DFT results

Calculations on a (010) slab of double perovskite NiMnLa2O6 (P2_1/c) (t_film = 5.4 Å) with r²SCAN yield an electron affinity of 4.5 eV.
With r²SCAN+D3(BJ), we obtain for a (001) slab of Ca2PN3 (Cmce) (t_film = 16.8 Å) an electron affinity of 1.3 eV.
Calculations on a (11-20) slab of LaRbSe2 (R-3m) (t_film = 4.4 Å) with r²SCAN yield an electron affinity of 1.8 eV.
With HISS, we obtain for a (10-10) slab of NiRbBr3 (P6_3/mmc) (t_film = 18.8 Å) (remark: not the ground state) an electron affinity of 2.6 eV.
Calculations on a (010) slab of NaO (Immm) (t_film = 14.5 Å) with HISS yield an electron affinity of 1.6 eV.
With TM, we obtain for a sheet of CeH2P2O6 (P-3m1) (3 layers) an electron affinity of 5.3 eV.
With HISS+SOC, we obtain for a (10-10) slab of PbCs2F6 (P-3m1) (t_film = 11.1 Å) an electron affinity of 2.7 eV.
With HSE12, we obtain for the (010) surface of Rb2CaSn2Se4 (C2/m) (8.3 Å film) an electron affinity of 2.7 eV.
With r²SCAN, we obtain for a neutral Se-on-S antisite defect (Se_{S}) (next to 2 Hf and 1 Ti) in a sheet of TiHf2S4Se2 (calculated in a cell of 27 atoms) an electron affinity of 5.5 eV.
With PBEsol, we obtain for the (010) surface of YZrSe3 (P21/m) (3.8 Å film) an electron affinity of 4.3 eV.
With HSE06, we obtain for a (010) slab of HfZn2O4 (Pbam) (t_film = 9.6 Å) an electron affinity of 2.4 eV.
Calculations on a (11-20) slab of Al3GaP3As (P3m1) (t_film = 5.8 Å) with TM yield an electron affinity of 4.5 eV.